Computed values

## zinc-blende InP [F-43m], pair made of a P-on-In antisite and a C dopant on a P site, charge +1, C3v symmetry, local vibrational mode: the 6th highest of 8 found about its light atoms, mostly of atoms other than the defect's P and C, 2-fold degenerate, in a phonon gap
r²SCAN results
remark: its lab check passed, but had no case like this; further local modes may be missing
harmonic wavenumber: 263 cm-1

## β-Si3N4(10-10) functionalized with NH2 at 4.5/nm² and NH at 4.5/nm², band of the wag of NH2 bonded to Hf and Si (mixed with the symmetric N-C stretch of CH3 bonded to N; one mode per cell) at the reacting site after the step N-H* + Hf(NMe2)4 → N-Hf(NMe2)3* + HNMe2, simulation cell of 1.3 nm²
GGA-PBEsol results
remark: such values missed their lab check in r2SCAN+rVV10; the product may have lower forms
harmonic wavenumber: 954 cm-1

## α-cristobalite SiO2(101) with a single-silanol density of 4.9 nm⁻², band of the O-H stretch of OH bonded to Zr (one mode per cell) at the reacting site after the step Zr-O-H* + Hf(NMe2)4 → Zr-O-Hf(NMe2)3* + HNMe2 (earlier: ZrCl4 binds at O-H and loses Cl as HCl, then H2O replaces the grafted group's Cl with OH, releasing HCl (three times)), simulation cell of 1.6 nm²
r2SCAN+rVV10 results
remark: such values missed their lab check in r2SCAN+rVV10; the product may have lower forms
harmonic wavenumber: 3849 cm-1
anharmonic wavenumber (Morse estimate): 3664 cm-1
harmonic wavenumber with D in place of H: 2804 cm-1

## hydroxylated hexagonal La2O3(0001), with 10.0 OH per nm², band of the O-H stretch of hydrogen-bonded OH bonded to two La and Mo (one mode per cell) at the reacting site after the step O-H* + MoO2Cl2 → O-MoO2Cl* + HCl, 1.2 nm² cell
GGA-PBEsol results
remark: such values missed their lab check in r2SCAN+rVV10; one of several forms of this termination; the product may have lower forms
harmonic wavenumber: 3227 cm-1

## clean Mo(110), band of the symmetric C-H stretch of CH3 bonded to Al (one mode per cell) at the reacting site after the step AlMe3 → AlMe2* + Me*, simulation cell of 1.1 nm²
GGA-PBEsol results
remark: such values missed their lab check in r2SCAN+rVV10; the product may have lower forms
harmonic wavenumber: 2937 cm-1

## otherwise hydrogen-terminated Si(110) surface, band of the Ge-H stretch of GeH3 bonded to Ge (one mode per cell) at the reacting site after the step Ge2H6(g) → GeH3* + GeH3* (at two bonded surface atoms (bare Si and bare Ge)), simulation cell of 1.3 nm²
rev-vdW-DF2 results
remark: the product may have lower forms
harmonic wavenumber: 2092 cm-1

## hydroxylated bixbyite In2O3(111), with 3.4 bridging OH per nm², band of the Hf-O stretch of O bonded to Hf and three In (mixed with the symmetric In-O stretch of O bonded to Hf and three In; one mode per cell) at the reacting site after the step O-H* + HfCl4 → O-HfCl3* + HCl, 1.8 nm² cell
rev-vdW-DF2 results
remark: such values missed their lab check in r2SCAN+rVV10; noisy force constants; the product may have lower forms
harmonic wavenumber: 665 cm-1

## clean Ru(0001), band of the antisymmetric deformation of CH3 bonded to Al and Ru (2 modes per cell) at the reacting site after the step AlMe3 → AlMe2* + Me*, simulation cell of 1.0 nm²
rev-vdW-DF2 results
remark: such values missed their lab check in r2SCAN+rVV10; the product may have lower forms
harmonic wavenumber (intensity-weighted mean): 1365 cm-1

## beta-Ga2O3 [C2/m], Li interstitial, charge +1, Cs symmetry, local vibrational mode: the only one, mainly a stretch of O-Li
RPBE at r2SCAN's lattice results
remark: its lab check passed, but had no case like this
harmonic wavenumber: 880 cm-1

## clean Ir(111), band of the umbrella of CH3 bonded to C (one mode per cell) at the reacting site before the step Et* + H* → C2H6 (earlier: C2H6 dissociates at a bond to H), simulation cell of 1.0 nm²
GGA-PBEsol results
remark: such values missed their lab check in r2SCAN+rVV10
harmonic wavenumber: 1306 cm-1

## AlN(10-10), with one OH on each top Al and one H on each top N, band of the bend of OH bonded to Al and Hf (the lower in wavenumber of 2 such; one mode per cell) at the reacting site after the step O-H* + Hf(NMe2)4 → O-Hf(NMe2)3* + HNMe2, 0.9 nm² cell
GGA-PBEsol results
remark: the product may have lower forms; less sure, as it couples to atoms that were held
harmonic wavenumber: 624 cm-1

## otherwise clean Si0.75Ge0.25(001)-2×1, band of the Si-H stretch of SiH bonded to Ge and two Si (one mode per cell) at the reacting site before the step H* + H* → H2(g) (at the two atoms of one dimer (Si-H and Si-H)), simulation cell of 2.4 nm²
r2SCAN+rVV10 results
harmonic wavenumber: 2160 cm-1
anharmonic wavenumber (Morse estimate): 2079 cm-1
harmonic wavenumber with D in place of H: 1553 cm-1

## hydroxylated monoclinic HfO2(-111), with 2.3 terminal OH and 2.3 bridging OH per nm², band of the C-C stretch of CH3 bonded to C (mixed with the rock of CH3 bonded to C; the lower in wavenumber of 2 such; one mode per cell) at the reacting site after the step OH* + EtSH → SEt* + H2O, 1.3 nm² cell
rev-vdW-DF2 results
remark: such values missed their lab check in r2SCAN+rVV10; the product may have lower forms
harmonic wavenumber: 958 cm-1

## clean W(110), band of the N-H stretch of NH bonded to C and two W (one mode per cell) at the reacting site after the step aniline → NHPh* + H* (aniline dissociates at a bond to H), simulation cell of 1.1 nm²
GGA-PBEsol results
remark: such values missed their lab check in r2SCAN+rVV10; the product may have lower forms
harmonic wavenumber: 3353 cm-1

## amorphous InGaZnO4 with a surface OH density of 6.9 nm⁻², band of the bend of OH bonded to Ga and In (the 2nd highest in wavenumber of 3 such; one mode per cell) at the reacting site before the step O-H* + O-SiH2(NEt2)* → (O)2SiH2* + HNEt2 (earlier: SiH2(NEt2)2 binds at O-H and loses NEt2 as HNEt2), simulation cell of 1.2 nm²
r2SCAN+rVV10 results
remark: such values missed their lab check in r2SCAN+rVV10; one small patch, and a learned potential made the glass
harmonic wavenumber: 1033 cm-1
harmonic wavenumber with D in place of H: 767 cm-1

## 3C-SiC [F-43m], P on Si's site next to a vacancy of Si, 3C polytype, charge -1, Cs symmetry, local vibrational mode: the 2nd highest of 3, mostly of atoms other than the defect's P, in a phonon gap
PBEsol at r2SCAN's lattice results
remark: its lab check passed, but had no case like this
harmonic wavenumber: 712 cm-1

## amorphous Al2O3 with 7.2 OH per nm², band of the O-H stretch of weakly hydrogen-bonded OH bonded to Al (one mode per cell) at the reacting site after the step O-H* + HfCl4 → O-HfCl3* + HCl, 1.1 nm² cell
GGA-PBEsol results
remark: such values missed their lab check in r2SCAN+rVV10; one small patch, and a learned potential made the glass; other bonds also changed, which the equation doesn't show; the product may have lower forms
harmonic wavenumber: 3643 cm-1

## ordered Hf0.5Zr0.5O2 [Pc], pair made of a Ta dopant on a Hf site and a Si dopant on a Hf site, polar orthorhombic phase, Hf and Zr in alternate (001) planes, charge +1, C1 symmetry, local vibrational mode: the highest of 3, mainly a stretch of O-Si
HSE06 at r2SCAN's lattice results
remark: its lab check passed, but had no case like this
harmonic wavenumber: 902 cm-1

## zinc-blende SiGe [F-43m], P on Ge's site next to interstitial O, an ordered alloy, charge +1, Cs symmetry, local vibrational mode: the 2nd highest of 7
r²SCAN results
harmonic wavenumber: 513 cm-1
harmonic wavenumber (64-site cell, one k-point): 508 cm-1
harmonic wavenumber (¹⁸O in place of ¹⁶O at the defect's O): 503 cm-1
harmonic wavenumber (³⁰Si in place of ²⁸Si at a Si 1.60 Å from the defect's O): 506 cm-1

## CuAu-type In0.5Ga0.5As, pair made of a Sn dopant on an In site and a C dopant on an As site, In and Ga in alternate (001) planes (the real alloy is mostly random), charge 0, Cs symmetry, local vibrational mode: the highest of 3
r²SCAN results
harmonic wavenumber: 521 cm-1
harmonic wavenumber (64-site cell, one k-point): 533 cm-1
harmonic wavenumber (¹³C in place of ¹²C at the defect's C): 501 cm-1

## sinoite (Si2N2O), pair made of a P dopant on a Si site and a B dopant on a Si site, charge 0, C1 symmetry, local vibrational mode: the 2nd highest of 2, mostly of atoms other than the defect's P and B, in a phonon gap
PBEsol at r2SCAN's lattice results
remark: its lab check passed, but had no case like this
harmonic wavenumber: 860 cm-1

## zinc-blende GaP [F-43m], pair made of an O dopant on a P site and an O dopant on a P site, charge +2, C2v symmetry, local vibrational mode: the 3rd highest of 6 found about its light atoms, shared by the defect's O and O
HSE06 at r2SCAN's lattice results
remark: may lie within the host's longitudinal optical band
harmonic wavenumber (64-site cell, one k-point): 418 cm-1

## wurtzite GaN [P63mc], N on Ga's site, charge +3, Cs symmetry, local vibrational mode: the 2nd highest of 6
r²SCAN results
harmonic wavenumber: 923 cm-1
harmonic wavenumber (¹⁵N in place of ¹⁴N at the defect's N): 902 cm-1
harmonic wavenumber (¹⁵N in place of ¹⁴N at an N 1.31 Å from the defect's N): 918 cm-1

## C [Fd-3m], pair made of interstitial C and a substitutional As atom, charge +2, C1 but nearly Cs symmetry, local vibrational mode: the highest of 3 found about its light atoms, mainly a stretch of C-C
r²SCAN results
harmonic wavenumber: 1865 cm-1
harmonic wavenumber (¹³C in place of ¹²C at the defect's C): 1828 cm-1
harmonic wavenumber (¹³C in place of ¹²C at a C 1.30 Å from the defect's C): 1836 cm-1